RuIr3 (Pm-3m) | DFT-PBEsol | average volume per atom 13.9 Å^3/atom
Zr3HfMgN5 (No. 8) | DFT-PBEsol | average volume per atom 11.4 Å^3/atom
SnAg2Se3 (No. 43) | MACE-MPA-0 (machine-learned potential) | average volume per atom 28.6 Å^3/atom
AuCuNi6Hf8 (No. 8) | DFT-PBEsol | average volume per atom 16.3 Å^3/atom
Zr4AsSe3S2 (No. 12) | SevenNet-0 (machine-learned potential) | average volume per atom 23.4 Å^3/atom
MnAg2SiS4 (No. 121) | DFT-PBEsol | average volume per atom 20.5 Å^3/atom
Ga3In3As2Sb4 (No. 21) | DFT-HSE06 | average volume per atom 23.7 Å^3/atom
AuRu2Ti3 (No. 123) | DFT-r2SCAN | average volume per atom 15.4 Å^3/atom
ordered Hf3Zr0.5Ti0.5N (No. 225) | DFT-PBEsol | average volume per atom 17.5 Å^3/atom
Cu3Sr2BaAs3 (No. 155) | MS-B86bl | average volume per atom 23.7 Å^3/atom
ordered Ba0.5Sr0.5MgBi2 (No. 107) | MACE-MPA-0 (machine-learned potential) | average volume per atom 34.1 Å^3/atom
Au2CoMg3 (No. 123) | DFT-r2SCAN (remark: doubtful: the cells may be in different spin or electronic states, so their differences needn't come from the stated change) | average volume per atom 16.0 Å^3/atom
GaLa3Si (No. 11) | DFT-PBEsol | average volume per atom 26.0 Å^3/atom
AuPt7Cu (No. 44) | DFT-PBEsol | average volume per atom 14.8 Å^3/atom
Ir3Co3Nb2 (No. 69) | r²SCAN+rVV10 | average volume per atom 13.3 Å^3/atom
TaAlF5 (C2/m) | DFT-r2SCAN | average volume per atom 12.1 Å^3/atom